Simulation summary

## orthorhombic Hg$_2$CdTeSe$_2$ (space group Cmc2$_1$, orthorhombic)
r2SCAN+rVV10 results
formation enthalpy: -0.34 eV/atom

## alpha-chromium(III) phosphate
r²SCAN results
formation enthalpy: -2.43 eV/atom

## orthorhombic Ta$_2$NbCo$_3$Si$_3$ (space group Amm2, orthorhombic)
r²SCAN results
formation enthalpy: -0.57 eV/atom

## triclinic K$_5$LiIn$_2$NHS$_5$ (space group P1, triclinic)
r2SCAN+rVV10 results
formation enthalpy: -1.05 eV/atom

## hexagonal Cu$_3$Ta$_7$O$_{19}$ (space group P6$_3$/m, hexagonal)
r2SCAN+U results
formation enthalpy: -2.78 eV/atom

## rhombohedral Li$_2$Bi$_4$I (space group R$\bar{3}$m, rhombohedral)
r2SCAN+rVV10 results
formation enthalpy: -0.38 eV/atom

## trigonal NiRu$_3$Os$_6$Cu$_6$Zn$_2$H$_2$ (space group P3m1, trigonal)
r²SCAN results
formation enthalpy: 0.02 eV/atom

## Y9Co8Ga7 (space group Pm)
r²SCAN results
formation enthalpy: -0.37 eV/atom

## trigonal Co$_2$NiGa$_3$ (space group P$\bar{3}$m1, trigonal)
r²SCAN results
formation enthalpy: -0.25 eV/atom

## orthorhombic Sc$_3$ZrGaSi$_2$Te (space group Cmcm, orthorhombic)
r2SCAN+rVV10 results
formation enthalpy: -0.97 eV/atom

## orthorhombic ordered Ba$_{1.5}$Sr$_{0.5}$Ge (space group Pmc2$_1$, orthorhombic)
r²SCAN results
formation enthalpy: -0.65 eV/atom

## trigonal ScTi$_5$C$_4$N$_2$ (space group P$\bar{3}$m1, trigonal)
r²SCAN results
formation enthalpy: -1.34 eV/atom

## rhombohedral Ir$_3$Te$_2$Se$_6$ (space group R$\bar{3}$, rhombohedral)
r²SCAN results
formation enthalpy: -0.30 eV/atom

## triclinic Ca$_{11}$Pd$_2$Ge$_{17}$O$_{48}$ (space group P1, triclinic)
HSE06 results
formation enthalpy: -2.09 eV/atom

## SnP2N4 (space group Cmm2)
r2SCAN+rVV10 results
formation enthalpy: -0.52 eV/atom

## CuSiTe (space group P-3m1)
r2SCAN+rVV10 results
formation enthalpy: 0.12 eV/atom

## orthorhombic Cd$_2$NbSbO$_7$ (space group Imma, orthorhombic)
r²SCAN results
formation enthalpy: -1.93 eV/atom

## HfTi2O6 (space group Pbcn)
HSE06 results
formation enthalpy: -3.33 eV/atom

## rhombohedral Cu$_2$Ni$_3$O$_2$(TeO$_3$)$_2$ (space group R$\bar{3}$m, rhombohedral)
r2SCAN+U results
formation enthalpy: -0.91 eV/atom

## monoclinic Al$_{28}$SiC$_{20}$ (space group C2/m, monoclinic)
r²SCAN results
formation enthalpy: -0.18 eV/atom

## trigonal CaCd$_2$Si$_2$I$_6$F$_8$ (space group P$\bar{3}$, trigonal)
r²SCAN results
formation enthalpy: -2.29 eV/atom

## hexagonal KAg$_3$Mg$_4$P$_4$O$_{16}$ (space group P6$_3$, hexagonal)
r²SCAN results
formation enthalpy: -2.12 eV/atom

## Mn15ReN16 (space group Im-3m)
r²SCAN results
formation enthalpy: -0.51 eV/atom

## Li5BeVSiO8 (space group P-42m)
r²SCAN results
formation enthalpy: -2.61 eV/atom

## half-Heusler ThPtSn
r²SCAN results
formation enthalpy: -1.18 eV/atom

## cubic LiMnCoSn (space group F$\bar{4}$3m, cubic)
r²SCAN results
formation enthalpy: -0.13 eV/atom

## orthorhombic LiIn$_9$SnSe$_4$S$_{12}$ (space group Pmm2, orthorhombic)
r2SCAN+rVV10 results
formation enthalpy: -0.74 eV/atom

## tetragonal Tl$_4$Sr$_8$AlNb$_{10}$ReO$_{40}$ (space group P4/m, tetragonal)
r2SCANh results
formation enthalpy: -2.84 eV/atom

## orthorhombic LaIrGa (space group Pnma, orthorhombic)
r²SCAN results
formation enthalpy: -0.85 eV/atom

## tetragonal Pa$_5$N$_7$Te$_3$ (space group P4/nmm, tetragonal)
r²SCAN results
formation enthalpy: -1.75 eV/atom

## YTaN2 (space group P63/mmc)
r2SCANh results
formation enthalpy: -1.65 eV/atom

## rhombohedral GaAl$_2$GeSiAs$_3$ (space group R3m, rhombohedral)
r²SCAN results
formation enthalpy: -0.41 eV/atom